First-principles data

zinc-blende GaP in F-43m was studied in GFN1-xTB (tight binding), where its estimated Vickers hardness (empirical correlation) equals 5.958 GPa, its isotropic aggregate V_P equals 5.717 km s⁻¹, its polycrystalline transverse sound velocity equals 3.261 km s⁻¹ and its Debye temperature from elastic constants equals 382.0 K. In the lab, GaP (F-43m) shows a Vickers hardness of 9.4 GPa (50 g load), a longitudinal speed of sound of 6.33 km/s, a transverse speed of sound of 3.75 km/s and a Debye temperature of 450 K (zincblende, 0 K).